DFT results

LDA gives wurtzite aluminum phosphide ((0001) plane strained biaxially by -1%) an E_strain of 2.484 meV/atom and a mean biaxial stress (tension positive) of -2.016 GPa.